Simulation summary

| formula | symmetry | method | remark | shear modulus (Hill average) [GPa] | Young's modulus (Hill average) [GPa] | highest zone-centre vibration of the computed cell [cm⁻¹] | energy of mixing from ZrAu2CuZn2 and HfAu2CuZn2 in the P-3m1 structure [meV/atom] | Poisson's ratio (Hill average) | longitudinal speed of sound in a polycrystal [km/s] |
|---|---|---|---|---|---|---|---|---|---|
| Au₄Cu₂HfZn₄Zr | #12 | SevenNet-l3i5 (machine-learned potential) | doubtful: it relaxed to a cell whose proportions differ from the given one's by over 8% | 13.95 | 40.14 | 192.9 | -0.774 | 0.439 | 3.277 |